Computed values

compound	space group	case	method	remark	result
SnZrBr6	No. 12	two-dimensional crystal, 1 ML	HSE06+D3	-	electron effective mass 0.62 electron masses
Hf2SnS4Se2	No. 8	-	LDA	doubtful	hole mass (harmonic mean over directions) 0.479 m_e
MgHg2Zn3Te6	No. 8	point defect As_Te (next to 3 Hg and 1 Zn), 8.33% As doping	PBEsol	-	lattice constant a 23.06 Å; lattice constant b 4.341 Å; lattice constant c 7.266 Å; mean distance from the doped site to its 4 nearest neighbours 2.527 Å; change in volume per atom -2.198 %
Hg5Zn3Te8	P1	neutral Te vacancy (site 4 of 8), 32-atom cell, from the pure elements	r2SCAN	-	formation energy 1.42 eV
Nb3Rh7	No. 2	neutral point defect Nb_Rh (site 1 of 4), Nb-rich case, periodic cell with 30 atoms	r2SCAN	-	formation energy 0.33 eV
CoPtNiAl	No. 8	point defect Sn_Al, 1 in every 9 substituted	PBEsol	-	density of states within about 0.4 eV of the Fermi level 1.071 states/eV per atom; spin polarisation near the Fermi level -43.62 %; net spin moment of the cell 16.43 μB; largest spin moment on one atom 1.310 μB
W4Cr5	I4/mmm	(100) surface, 8.9 Å film	HSE06	-	computed band gap 0.00 eV
Pb6SSe2Te3	No. 1	point defect Sb_Te (site 2 of 3), 1 in every 6 substituted	HSE06	doubtful: it includes the strain energy of another functional's geometry	substitution energy 1.53 eV